Task: estimate the HSE06 result for the (100) surface plane of La-Sc-In compound LaScIn (P4/nmm) (9.4 Å film) (remark: doubtful: it includes the strain energy of another functional's geometry).
Answer: surface energy 1.06 J/m2

Q: What does PET-OMAD-S (machine-learned potential) give for the (110) surface of RuPt5Pd4 (P4/mmm) (7.7 Å film)?
A: The surface energy is 2.11 J/m2.

Q: What does vdW-DF-C09 give for the (100) surface of CrRh (Cmmm) (8.6 Å film) (remark: doubtful: it includes the strain energy of another functional's geometry)?
A: The surface energy is 3.48 J/m2.

Task: estimate the MACE-MPA-0 (machine-learned potential) result for the (11-20) surface of NaLuSe2 (R-3m) (10.0 Å film).
Answer: surface energy 0.69 J/m2

Task: estimate the r2SCAN result for the (010) surface of Rh5Sn (C2/m) (3.9 Å film).
Answer: surface energy 2.07 J/m2

Task: estimate the r2SCAN result for the (010) surface of Ca5LaN4 (C2/m) (5.4 Å film).
Answer: surface energy 1.13 J/m2

Q: What does r2SCAN give for the (110) surface of Y2IrNi (Fm-3m) (4.8 Å film)?
A: The surface energy is 1.18 J/m2.

Task: estimate the HSE06 result for the (100) surface of MnAu3 (I4/mmm) (6.0 Å film) (remark: doubtful: it includes the strain energy of another functional's geometry).
Answer: surface energy 1.10 J/m2

Task: estimate the r2SCAN+SOC result for the (11-20) surface of CdInAsS (R3m) (6.3 Å film) (remark: doubtful: it includes the strain energy of another functional's geometry).
Answer: surface energy 0.53 J/m2

Q: What does r2SCAN give for the (001) surface plane of Mg-Ir-Zn compound Mg₂IrZn₂ (C2/c) (9.9 Å film)?
A: The surface energy is 1.26 J/m2.

Task: estimate the PBEsol result for the (110) surface plane of Ti-Fe-In compound TiFe₂In (P4/mmm) (4.2 Å film) (remark: doubtful).
Answer: surface energy 1.48 J/m2

Q: What does HISS give for the (101) surface of Mn2NiAl3 (P4/mmm) (8.0 Å film) (remark: doubtful: it includes the strain energy of another functional's geometry)?
A: The surface energy is 1.51 J/m2.

Task: estimate the PET-OMAD-S (machine-learned potential) result for the (110) surface plane of Ba-Sr-Pd-Ag compound BaSrPdAg (F-43m) (13.5 Å film).
Answer: surface energy 0.42 J/m2

Task: estimate the r2SCAN result for the (100) surface plane of Ti-Ru-Al compound Ti₃Ru₄Al (I4/mmm) (8.6 Å film).
Answer: surface energy 2.77 J/m2

Q: What does r2SCAN+D3(BJ) give for the (010) surface plane of cesium gold cadmium oxide (Cs₂AuCdO) (P2₁/m) (7.3 Å film)?
A: The surface energy is 0.43 J/m2.

Task: estimate the PBEsol result for the (010) surface of CaTi2N3 (Immm) (4.1 Å film).
Answer: surface energy 1.42 J/m2